| compound | system | functional | remark | result |
|---|---|---|---|---|
| Sc-doped wurtzite AlN with Sc on 25% of cation sites | ε = 0% (biaxial), (0001) film, Al₃₆Sc₁₂N₄₈ SQS supercell, collective wurtzite-to-wurtzite inversion via the layered-hexagonal geometry | LDA | not checked against measurements | switching barrier 236.5 meV per formula unit; energy of the reversed state relative to the start, with the dopants left in place 3.6 meV per formula unit |
| 4H-silicon carbide | H–N complex (Hᵢ–Nᵢ), 4H polytype, charge +1, Cs symmetry, local vibrational mode: the 2nd highest of 5, a bend or wag of H across its bond to C | HSE06 at r2SCAN's lattice | - | harmonic wavenumber 1527 cm-1 |
| wurtzite gallium nitride | Au interstitial (Auᵢ), total magnetic moment 0 μB for q = +1 and 1 μB for q = 0, metastable configuration at q = +1 | r²SCAN | one vibration describes it poorly; such barriers missed their lab check, and real ones can be far lower | classical capture barrier from the configuration-coordinate curves (electron capture at charge +1) 0.24 eV; classical capture barrier from the configuration-coordinate curves (hole capture at charge 0) 1.85 eV |
| neutral Cu atom interacting with a neutral Bi atom in vacuum | lowest-lying state found, central collision (b = 0), energy in the centre-of-mass frame | scalar-relativistic ωB97M-V | not checked against measurements; lacks spin-orbit coupling, which matters here | distance of closest approach (at 1 eV) 1.925 Å; distance of closest approach (at 3 eV) 1.824 Å; distance of closest approach (at 10 eV) 1.635 Å; distance of closest approach (at 30 eV) 1.414 Å; distance of closest approach (at 100 eV) 1.151 Å |